We ran rev-vdW-DF2 on an ordered monolayer of the carboxylic acid C13H26O2 (R-COOH → RCOO* + ½ H2, R = dodecyl) on bare W(110) surface (remark: not checked against measurements; a small difference, which magnifies errors) and found that its reaction energy per added molecule (on going from 4.04 to 4.72 per nm², negative if favourable) is -3.4 eV.

We ran r²SCAN+rVV10 on an inhibitor layer of (dimethylamino)trimethylsilane (bound by SiMe3(NMe2) → SiC3H9* + C2H6N*) on bare a-HfO2 (1.19 nm² cell) (remark: this method missed its lab check on layers' densities and losses; one more molecule would fit; one patch of a glass that a learned potential made; sensitive to the site) and found that its reaction energy per added molecule (from 0 to 0.8 per nm²) is -2.20 eV and its reaction energy per added molecule (from 0.8 to 1.7 per nm²) is -1.24 eV.

When an inhibitor layer of benzotriazole (bound by benzotriazole → C6H4N3* + ½ H2) on bare (100) face of TiN (1.78 nm² cell) is calculated with rev-vdW-DF2//r²SCAN+rVV10 (remark: r2SCAN+rVV10 missed its lab check on layers' densities and losses; its electronic state is in doubt), the reaction energy per added molecule (from 0 to 0.6 per nm²) is -1.88 eV, the reaction energy per added molecule (from 0.6 to 1.1 per nm²) is -1.98 eV, the reaction energy per added molecule (from 1.1 to 1.7 per nm²) is -1.94 eV, the reaction energy per added molecule (from 1.7 to 2.2 per nm²) is -1.96 eV, the reaction energy per added molecule (from 2.2 to 2.8 per nm²) is -2.02 eV and the reaction energy per added molecule (from 2.8 to 3.4 per nm²) is -1.93 eV.

When an inhibitor layer of acetone (bound by acetone → C3H5O* + ½ H2) on clean Cu(111) surface (1.48 nm² cell) is calculated with RPBE//r²SCAN+rVV10 (remark: r2SCAN+rVV10 missed its lab check on layers' densities and losses; the full layer is unfavourable at 200 °C and 100 Pa), the reaction energy per added molecule (from 4 to 4.7 per nm²) is 1.57 eV and the reaction energy per added molecule (from 4.7 to 5.4 per nm²) is 2.24 eV.

When an inhibitor layer of hexanethiol (bound by HexSH → C6H13S* + ½ H2) on clean Ru(0001) surface (1.57 nm² cell) is calculated with rev-vdW-DF2//r²SCAN+rVV10 (remark: r2SCAN+rVV10 missed its lab check on layers' densities and losses), the reaction energy per added molecule (from 3.8 to 4.4 per nm²) is -2.41 eV, the reaction energy per added molecule (from 4.4 to 5.1 per nm²) is -1.83 eV, the reaction energy per added molecule (from 5.1 to 5.7 per nm²) is -1.86 eV and the reaction energy per added molecule (from 5.7 to 6.3 per nm²) is 0.31 eV.

We ran r²SCAN+rVV10 on rev-vdW-DF2 geometries on an ordered monolayer of the phosphonic acid C11H25O4P (R-PO(OH)2 → RPO3H* + H*, R = 11-hydroxyundecyl, H* on a surface anion) on bare (101)-oriented anatase TiO2 substrate (remark: not checked against measurements; a small difference, which magnifies errors; at one density or more, protons moved, so the layer isn't quite the equation's product) and found that its reaction energy per added molecule (on going from 3.45 to 5.17 per nm², negative if favourable) is -2.6 eV.

When an inhibitor layer of trichloro(propyl)silane (bound by Si(nPr)Cl3 + H* → SiC3H7Cl2* + HCl) on amorphous SiO2 with 4.1×10¹⁴ OH/cm² (1.45 nm² cell) is calculated with r²SCAN+rVV10 (remark: this method missed its lab check on layers' densities and losses; one patch of a glass that a learned potential made; the slab has a lower form; this layer may not form), the reaction energy per added molecule (from 0 to 0.7 per nm²) is -0.70 eV, the reaction energy per added molecule (from 0.7 to 1.4 per nm²) is -0.51 eV, the reaction energy per added molecule (from 1.4 to 2.1 per nm²) is -0.51 eV, the reaction energy per added molecule (from 2.1 to 2.8 per nm²) is -0.24 eV and the reaction energy per added molecule (from 2.8 to 3.4 per nm²) is 0.13 eV.

We ran rev-vdW-DF2 on an ordered monolayer of the phosphonic acid C11H25O4P (R-PO(OH)2 → RPO3H* + H*, R = 11-hydroxyundecyl, H* on a surface anion) on pristine m-WO3(001) (remark: not checked against measurements; a small difference, which magnifies errors; at one density or more, protons moved, so the layer isn't quite the equation's product) and found that its reaction energy per added molecule (on going from 1.84 to 3.69 per nm², negative if favourable) is -2.8 eV.

When an inhibitor layer of butanal (bound by butanal → C4H7O* + ½ H2) on clean Co(0001) surface (1.47 nm² cell) is calculated with RPBE//r²SCAN+rVV10 (remark: r2SCAN+rVV10 missed its lab check on layers' densities and losses), the reaction energy per added molecule (from 0 to 0.7 per nm²) is 0.22 eV, the reaction energy per added molecule (from 0.7 to 1.4 per nm²) is 0.40 eV, the reaction energy per added molecule (from 1.4 to 2 per nm²) is 0.27 eV, the reaction energy per added molecule (from 2 to 2.7 per nm²) is 0.50 eV, the reaction energy per added molecule (from 2.7 to 3.4 per nm²) is 0.43 eV and the reaction energy per added molecule (from 3.4 to 4.1 per nm²) is 0.49 eV.

When an inhibitor layer of butylphosphonic acid (bound by BuPO3H2 + OH* → PC4H10O3* + H2O) on Cu2O(100) with 5.6 bridging OH per nm² (a model of copper's native oxide) (1.43 nm² cell) is calculated with HSE06-D3(BJ)//r²SCAN+rVV10 (remark: r2SCAN+rVV10 missed its lab check on layers' densities and losses), the reaction energy per added molecule (from 0 to 0.7 per nm²) is -1.17 eV, the reaction energy per added molecule (from 0.7 to 1.4 per nm²) is -1.74 eV, the reaction energy per added molecule (from 1.4 to 2.1 per nm²) is -1.30 eV, the reaction energy per added molecule (from 2.1 to 2.8 per nm²) is -1.61 eV, the reaction energy per added molecule (from 2.8 to 3.5 per nm²) is -1.56 eV and the reaction energy per added molecule (from 3.5 to 4.2 per nm²) is -1.56 eV.

We ran ωB97M-V//r²SCAN+rVV10 on an inhibitor layer of butylphosphonic acid (bound by BuPO3H2 + OH* → PC4H10O3* + H2O) on amorphous Al2O3 with 7.2 OH per nm² (1.11 nm² cell) (remark: r2SCAN+rVV10 missed its lab check on layers' densities and losses; one patch of a glass that a learned potential made; the slab has a lower form) and found that its reaction energy per added molecule (from 5.4 to 6.3 per nm²) is 3.70 eV.

When an inhibitor layer of ethanol (bound by EtOH → C2H5O* + ½ H2) on clean Pt(111) surface (1.67 nm² cell) is calculated with r²SCAN+rVV10 (remark: this method missed its lab check on layers' densities and losses), the reaction energy per added molecule (from 3.6 to 4.2 per nm²) is -0.26 eV and the reaction energy per added molecule (from 4.2 to 4.8 per nm²) is -0.07 eV.